Simulation summary

At the DFT (r2SCAN) level, In5Pd6Y in Cmmm shows a width of hyperbolic range of 0.00 eV and a mean interband ε2 from 800 to 2500 nm of 30.